DFT results

transition-state theory on HSE06-D3(BJ)//r2SCAN+rVV10 with a CCSD(T) cluster correction predicts that the etch step (*CH2)SiF2(CH3) + H2O(g) → *CH3 + SiF2(CH3)(OH)(g) (H2O breaking the last Si-C back bond) on α-cristobalite SiO2(101) surface with 4.9 single silanols/nm² (simulation cell of 1.63 nm²) (remark: r2SCAN+rVV10 missed its lab check on barriers) has a base-10 logarithm of the reaction rate in s⁻¹ per unoccupied site, starting from the gaseous reactant at 1 Torr and 25 °C of -29.0, a base-10 logarithm of the reaction rate in s⁻¹ per unoccupied site, starting from the gaseous reactant at 1 Torr and 250 °C of -16.0, a base-10 logarithm of the reaction rate in s⁻¹ per unoccupied site, starting from the gaseous reactant at 1 Torr and 600 °C of -8.9, a log10(k/s⁻¹) for barrier crossing from the adsorbed state at 25 °C of -28.7, a log10(k/s⁻¹) for barrier crossing from the adsorbed state at 250 °C of -11.2 and a log10(k/s⁻¹) for barrier crossing from the adsorbed state at 600 °C of -1.9.
transition-state theory on r2SCAN+rVV10 predicts that the reaction PH2C(CH3)3(g) → PHC(CH3)3* + H* (dissociative adsorption) at two neighbouring rebonded atoms at a step's foot (bare Si and bare Si) on otherwise H-passivated Si(001)-2×1 surface with rebonded SB steps (A = 4.73 nm² per surface cell) (remark: this method missed its lab check on barriers) has a log10(k/s⁻¹) from the adsorbed state at 400 °C of 12.1, a log10(k/s⁻¹) from the adsorbed state at 600 °C of 12.3, a log10(k/s⁻¹) from the adsorbed state at 800 °C of 12.4 and a log10(k/s⁻¹) from the adsorbed state at 1000 °C of 12.5.
RPBE-D3//r2SCAN+rVV10 gives HCOOH adsorbed on hydroxylated bixbyite Y2O3(111) with 3.1 × 10¹⁴ bridging OH per cm² (coverage 0.52 per nm², reacted: split into CHO2 (on Y) and H (on O), 1 O-H bond opened) (remark: not checked against measurements; other products may be lower) a reactive adsorption energy relative to the gas-phase molecule (negative = exothermic) of -2.27 eV.
ωB97M-V//ωB97X-D3(BJ) gives gaseous SnHI (name: hydridoiodotin) (remark: not checked against measurements; probably a little low, as the bonds to iodine come out too short) a vertical electron affinity (VEA) of 1.41 eV and a vertical detachment energy of the anion of 1.62 eV.